DFT results

crystal & space group & method & remark & mixing energy relative to BiInO$_3$ and BiInS$_3$ in the R$\bar{3}$ structure [meV/atom] \\
\hline
Bi2In2S3O3 & P1 & rev-vdW-DF2 & doubtful: it includes the strain energy of another functional's geometry & 88.37 \\
In$_2$Bi$_2$S$_5$O & P1 & r²SCAN+D3(BJ) & doubtful: it includes the strain energy of another functional's geometry & 39.51 \\